Simulation summary

crystal & system & method & remark & result \\
\hline
atomic Br adsorbed on Al-terminated D023-ZrAl3(110) & - & optB88-vdW//rev-vdW-DF2 & the same calculation in rev-vdW-DF2 missed its lab check on binding energies & harmonic free energy of adsorption at 10 Pa and 200 °C -2.64 eV; harmonic free energy of adsorption at 10 Pa and 300 °C -2.43 eV; harmonic free energy of adsorption at 10 Pa and 400 °C -2.23 eV \\
Al(Me-amd)(CH3)2 adsorbed on Al-terminated θ-CuAl2(001) & Me-amd: N,N'-dimethylacetamidinate & rev-vdW-DF2 & this method missed its lab check on binding energies; some starts fell apart, so it may be short-lived & harmonic free energy of adsorption at 10 Pa and 200 °C -0.08 eV; harmonic free energy of adsorption at 10 Pa and 300 °C 0.27 eV \\
AlH(CH3)2 adsorbed on the Al/Ru-terminated RuAl(110) surface & - & optB88-vdW//rev-vdW-DF2 & the same calculation in rev-vdW-DF2 missed its lab check on binding energies; some starts fell apart, so it may be short-lived & harmonic free energy of adsorption at 10 Pa and 200 °C -1.33 eV; harmonic free energy of adsorption at 10 Pa and 300 °C -1.06 eV; harmonic free energy of adsorption at 10 Pa and 400 °C -0.79 eV \\